DFT results

When C at the asymmetric 35.4° grain boundary (1 -4 1)/(-11 -4 5) (Σ27) in L12 Al3Sc (lowest-energy decoration found, 1.88 solute atoms per nm²) is calculated with PBEsol (remark: not checked against measurements), the segregation energy averaged over the solute atoms (from the most favourable site in bulk Al3Sc, negative for binding) is -0.96 eV.